Al5GeP4 (R3m), (11-26) surface by r2SCAN meta-GGA → surface energy σ 1.0 J m-2